At the r²SCAN+rVV10 level, platinum manganese (001) deposited on silver aluminum sulfide (101) (remark: this method failed a lab check: work of separation) shows a W_sep of 1.71 J/m^2.
At the r²SCAN+rVV10 level, CuMnAs (001) deposited on Ir3Si (001) shows a W_sep of 4.93 J/m^2, a d_min (film–substrate) of 2.53 Å and a contact potential difference of -0.42 eV.
According to r²SCAN+rVV10, cadmium telluride (110) deposited on silver gallium selenide (101) has a W_sep of 0.51 J/m^2, a d_min (film–substrate) of 2.78 Å and a dipole-induced potential shift at the interface of -0.04 eV.
According to r²SCAN+rVV10, Ti2GaC (0001) deposited on polar orthorhombic zirconia (100) (remark: this method failed a lab check: work of separation) has a W_sep of 3.44 J/m^2.
At the r²SCAN+rVV10 level, R-3m B6P(01-12) on Imma MgB7(001) shows a W_sep of 3.92 J/m^2, a d_min (film–substrate) of 1.71 Å and a dipole-induced potential shift at the interface of 0.01 eV.
At the r²SCAN+rVV10 level, R-3c AlF3(10-14) on Pm-3m SrTiO3(110) shows a W_sep of 1.76 J/m^2, a d_min (film–substrate) of 1.81 Å and a dipole-induced potential shift at the interface of 3.88 eV.
According to r²SCAN+rVV10, strontium disulfide (001) deposited on sodium telluride (111) has a W_sep of 0.24 J/m^2, a d_min (film–substrate) of 2.85 Å and a dipole-induced potential shift at the interface of 0.43 eV.
At the r²SCAN+rVV10 level, palladium (111) on a strontium stannate (001) substrate (remark: this method failed a lab check: a work of adhesion's change between two substrates) shows a W_sep of 1.59 J/m^2, an adhesion energy W_ad (capped at twice the metal's surface energy) of 1.59 J/m^2 and a Young's contact angle of 99 deg.